Crystal, System, Functional, Smallest bonded Ti–N distance [Å], Longest Ti-N bond distance [Å], Titanium–nitrogen bond distance to the adsorbate [Å]
bare TiN(100), "surface Ti atom (bonded to 5 N, and to N of the adsorbate; 0.1 Å below the adsorbate-free surface's top heavy atom) beside intact adsorbed trimethyl(pyrrolidino)silane, coverage 0.86 per nm²", r2SCAN+rVV10, 2.07, 2.13, 2.62